Computed values

formula & symmetry & theory & shear modulus [GPa] & Young's modulus of elasticity [GPa] \\
\hline
tetragonal CoFe$_4$Li$_5$As$_5$ & P4/n & r2SCAN & 36 & 88 \\
orthorhombic perovskite OsNaO$_3$ & - & r2SCAN & 99 & 248 \\